First-principles data

Formula & Case & Method & Remark & Result \\
\hline
a-HfO$_{2}$ with an OH site density of 6.7 sites/nm² & reaction O-H* + Hf(OtBu)4 → O-Hf(OtBu)3* + tBuOH (Hf(OtBu)4 = tetrakis(tert-butoxo)hafnium) at a full inhibitor layer of aniline (bound by aniline + OH* → C6H6N* + H2O; 4.2 per nm²), less one molecule per cell,, 1.19 nm² cell, gas at 10 Pa & transition-state theory on HSE06-D3(BJ)//r2SCAN+rVV10 & not checked against measurements; a surface atom is drawn up, over an unknown barrier; an unconfirmed saddle; one patch of a glass that a learned potential made; with estimated vibrations & log k$_{b}$ (base 10, backward reaction, s⁻¹) at 250 °C 12.9; log10 of the reactive sticking probability at 250 °C -14.9 \\
bare W(110) & reaction Mo(NMe2)4 → C8H23MoN4* + H* (by C-H scission; Mo(NMe2)4 = tetrakis(dimethylamido)molybdenum) at a full inhibitor layer of butanethiol (bound by BuSH → C4H9* + S* + ½ H2; 2.7 per nm²), less one molecule per cell,, 1.48 nm² cell, gas at 10 Pa & transition-state theory on rev-vdW-DF2//r2SCAN+rVV10 & not checked against measurements; an unconfirmed saddle; with estimated vibrations & log k$_{b}$ (base 10, backward reaction, s⁻¹) at 250 °C 4.6; log10 of the reactive sticking probability at 250 °C -6.0 \\
Ru(0001) (clean surface) & reaction TiI4 → TiI3* + I*, 1.01 nm² cell, gas at 10 Pa & transition-state theory on rev-vdW-DF2//r2SCAN+rVV10 & this method missed its lab check on sticking probabilities; a lower path may exist; other bonds change too & log k$_{b}$ (base 10, backward reaction, s⁻¹) at 250 °C 9.6 \\
amorphous Si3N4 with 4.3 NH2 and 4.3 NH per nm² & reaction N-H* + Mo(NtBu)2(NMe2)2 → N-Mo(NtBu)2(NMe2)* + HNMe2 (Mo(NtBu)2(NMe2)2 = bis(tert-butylimido)bis(dimethylamido)molybdenum) at a full inhibitor layer of acetylacetone (enol) (bound by Hacac + NH2* → C5H7O2* + NH3; 3.4 per nm²), less one molecule per cell,, 1.16 nm² cell, gas at 10 Pa & transition-state theory on optB88-vdW//r2SCAN+rVV10 & not checked against measurements; from a constrained structure, not a true saddle; its edge-sharing tetrahedra may be unusually reactive; one patch of a glass that a learned potential made; the slab has a lower form; with estimated vibrations & log k$_{b}$ (base 10, backward reaction, s⁻¹) at 250 °C 9.6; log10 of the reactive sticking probability at 250 °C -30.1 \\
Mo(110) (clean surface) & reaction MoO2Cl2 → MoOCl2* + O* at a full inhibitor layer of methanethiol (bound by MeSH → CH3S* + ½ H2; 7.8 per nm²), less one molecule per cell,, 1.54 nm² cell, gas at 10 Pa & transition-state theory on rev-vdW-DF2//r2SCAN+rVV10 & not checked against measurements; a higher saddle may lie on the way; the inhibitors move aside, over an unknown barrier; with estimated vibrations & log k$_{b}$ (base 10, backward reaction, s⁻¹) at 400 °C 11.4; log10 of the forward turnover frequency in s⁻¹ at 400 °C, neglecting the reverse reaction 4.2 \\
bare TiN(100) & reaction RuO4 → RuO4* (between the inhibitors) at a full inhibitor layer of acetylacetone (enol) (bound by Hacac → C5H7O2* + ½ H2; 3.4 per nm²), 1.78 nm² cell, gas at 10 Pa & transition-state theory on optB88-vdW//r2SCAN+rVV10 & not checked against measurements; each molecule is taken to wait as the bound ion; from a constrained structure, not a true saddle; other bonds change too; the top may be a constrained point on the way into the layer; with estimated vibrations & log k$_{b}$ (base 10, backward reaction, s⁻¹) at 250 °C -9.8 \\
a-Al$_{2}$O$_{3}$ with an OH site density of 7.2 sites/nm² & reaction [C2H5O]* + Mo(NtBu)2(NMe2)2 → NMe2* + [C2H5O]Mo(NtBu)2(NMe2) (Mo(NtBu)2(NMe2)2 = bis(tert-butylimido)bis(dimethylamido)molybdenum) at a full inhibitor layer of ethanol (bound by EtOH + OH* → C2H5O* + H2O; 5.4 per nm²), 1.11 nm² cell, gas at 10 Pa & transition-state theory on rev-vdW-DF2//r2SCAN+rVV10 & not checked against measurements; from a constrained structure, not a true saddle; in the adsorbed product the ligand only bridges to the surface; one patch of a glass that a learned potential made; the constraint may raise the top; the products lie above the transition state; the slab has a lower form; with estimated vibrations & log k$_{b}$ (base 10, backward reaction, s⁻¹) at 250 °C 9.2 \\
Cu(111) (clean surface) & reaction [C5H7O2]* + HfCpCl3 → Cl* + [C5H7O2]Hf(C5H5)Cl2* (HfCpCl3 = trichloro(cyclopentadienyl)hafnium) at a full inhibitor layer of acetylacetone (enol) (bound by Hacac → C5H7O2* + ½ H2; 2.7 per nm²), 1.48 nm² cell, gas at 10 Pa & transition-state theory on r2SCAN+rVV10 & not checked against measurements; a product has no bond to the surface, and might desorb; from a constrained structure, not a true saddle; the top may be a constrained point on the way into the layer; with estimated vibrations & log k$_{b}$ (base 10, backward reaction, s⁻¹) at 250 °C -7.1 \\